Computed values

crystal	symmetry	case	functional	remark	result
W2Al intermetallic	I4/mcm, tetragonal	-	optB88-vdW	-	density of states within about 0.2 eV of the Fermi level 0.629 states/eV per atom; shear modulus (Hill average) 100.2 GPa; Young's modulus (Hill average) 261.9 GPa; elastic constant C11 334.0 GPa; elastic constant C12 205.6 GPa; elastic constant C13 145.9 GPa
ScPtAg intermetallic	I4mm, tetragonal	-	rev-vdW-DF2	-	density of states within about 0.2 eV of the Fermi level 0.516 states/eV per atom; mean Fermi velocity 4.539 10⁵ m/s
CaPtN	P42/mmc	+3% biaxial strain in the (110) plane	r2SCAN+SOC	-	density of states within about 0.2 eV of the Fermi level 0.287 states/eV per atom; energy relative to the unstrained cell 10.21 meV/atom; mean in-plane stress, positive in tension 3.117 GPa
hexagonal tungsten carbide	-	-	r2SCAN	-	density of states within about 0.2 eV of the Fermi level 0.132 states/eV per atom
hafnium indium nitride Hf2In2N	R-3m, rhombohedral	at 4 GPa	HSE06	-	density of states within about 0.2 eV of the Fermi level 0.294 states/eV per atom
Al2 As2 Ga1 P1	Immm, orthorhombic	-	vdW-DF3-opt2	-	density of states within about 0.2 eV of the Fermi level 0.422 states/eV per atom
La2Ru2Zn intermetallic	Immm, orthorhombic	-	LDA (VWN)	-	density of states within about 0.2 eV of the Fermi level 0.621 states/eV per atom
MgZrRuCu intermetallic	P4mm, tetragonal	-	HSE06	doubtful	density of states within about 0.2 eV of the Fermi level 0.501 states/eV per atom; mean Fermi velocity 4.332 10⁵ m/s
calcium yttrium sulfide CaYS2	P4/mmm, tetragonal	-	WC	-	density of states within about 0.2 eV of the Fermi level 0.291 states/eV per atom; mean Fermi velocity 7.835 10⁵ m/s
zinc silicide Zn4Si	I4/m, tetragonal	-	PBEsol	-	density of states within about 0.2 eV of the Fermi level 0.292 states/eV per atom; Drude plasma energy (mean over directions) 10.13 eV; Drude plasma energy (in the basal plane) 10.03 eV; Drude plasma energy (along c) 10.33 eV; resistivity times mean free path, ρλ (mean over directions) 6.944 10⁻¹⁶ Ω m²; resistivity times mean free path, ρλ (in the basal plane) 7.041 10⁻¹⁶ Ω m²
A15 Cr3Pt	-	at 1.5 GPa	HSE06	-	density of states within about 0.2 eV of the Fermi level 0.994 states/eV per atom
Ag2 As1 Cu1 Te4	I-4, tetragonal	-	PBEsol+D3(BJ)	-	density of states within about 0.2 eV of the Fermi level 0.308 states/eV per atom